First-principles data

Q: What does DFT (r2SCAN) give for V_Al-mediated Hf_Al diffusion in θ-Al2O3 (path: the lowest for long-range travel along one line, charge -2) (remark: a rival form or path lies close; not checked against measurements)?
A: The migration volume (positive if pressure raises the barrier) is 0.0 Å³, the slope of the migration barrier with tensile biaxial strain in the (001) plane is 58 meV/% and the slope of the migration barrier with tensile strain under uniaxial stress along [100] is 5 meV/%.

Q: What does DFT-PBEsol give for diffusion of interstitial gold in quartz-type GeO2 (path: the lowest for long-range travel along one line, charge +1) (remark: a rival form or path lies close; not checked against measurements)?
A: The migration volume (positive if pressure raises the barrier) is 4.0 Å³, the slope of the migration barrier with tensile biaxial strain in the (001) plane is -19 meV/%, the slope of the migration barrier with tensile strain under uniaxial stress along [100] (minimum over orientations) is -44 meV/% and the slope of the migration barrier with tensile strain under uniaxial stress along [100] (maximum over orientations) is 26 meV/%.

Task: estimate the DFT (r2SCAN) result for diffusion of interstitial nitrogen in zinc-blende ZnS [F-43m] (path: the lowest for long-range travel, charge -1) (remark: a rival form or path lies close; not checked against measurements).
Answer: migration volume (positive if pressure raises the barrier) 1.0 Å³, slope of the migration barrier with tensile biaxial strain in the (001) plane (minimum over orientations) -78 meV/%, slope of the migration barrier with tensile biaxial strain in the (001) plane (maximum over orientations) 49 meV/%, slope of the migration barrier with tensile strain under uniaxial stress along [110] (minimum over orientations) -51 meV/% and slope of the migration barrier with tensile strain under uniaxial stress along [110] (maximum over orientations) 47 meV/%

Task: estimate the DFT (r2SCAN) result for diffusion of interstitial sulfur in wurtzite BeO [P63mc] (path: the lowest for long-range travel along one line, charge +2) (remark: a rival form or path lies close; not checked against measurements).
Answer: migration volume (positive if pressure raises the barrier) 1.7 Å³, slope of the migration barrier with tensile biaxial strain in the (001) plane -95 meV/%, slope of the migration barrier with tensile strain under uniaxial stress along [100] (minimum over orientations) -49 meV/% and slope of the migration barrier with tensile strain under uniaxial stress along [100] (maximum over orientations) -19 meV/%

Q: What does DD-r²SCAN give for diffusion of interstitial palladium in cuprite (Cu2O) (path: the lowest for long-range travel, charge 0) (remark: a rival form or path lies close; not checked against measurements)?
A: The migration volume (positive if pressure raises the barrier) is -2.5 Å³, the slope of the migration barrier with tensile biaxial strain in the (001) plane (minimum over orientations) is -53 meV/%, the slope of the migration barrier with tensile biaxial strain in the (001) plane (maximum over orientations) is 36 meV/%, the slope of the migration barrier with tensile strain under uniaxial stress along [110] (minimum over orientations) is -66 meV/% and the slope of the migration barrier with tensile strain under uniaxial stress along [110] (maximum over orientations) is 37 meV/%.

Q: What does RPBE give for V_Pt-mediated Sn_Pt diffusion in face-centered cubic Pt (path: the lowest for long-range travel) (remark: the same calculation in PBEsol missed its lab check)?
A: The migration volume (positive if pressure raises the barrier) is 2.9 Å³, the slope of the migration barrier with tensile biaxial strain in the (111) plane (minimum over orientations) is -58 meV/%, the slope of the migration barrier with tensile biaxial strain in the (111) plane (maximum over orientations) is -3 meV/%, the slope of the migration barrier with tensile strain under uniaxial stress along [100] (minimum over orientations) is -89 meV/% and the slope of the migration barrier with tensile strain under uniaxial stress along [100] (maximum over orientations) is 46 meV/%.